Calculated properties

compound & system & method & remark & log10(k/s⁻¹) from the adsorbed state at 800 °C & log10(k/s⁻¹) from the adsorbed state at 1000 °C \\
\hline
otherwise Cl-covered Si(001)-2×1 & reaction SiH3CH3(g) → SiH3* + CH3* (dissociative adsorption) at the two atoms of one dimer (bare Si and bare Si), 2.36 nm² cell & transition-state theory on rev-vdW-DF2//r2SCAN+rVV10 & r2SCAN+rVV10 missed its lab check on barriers; a higher saddle may lie on the way & 6.2 & 7.1 \\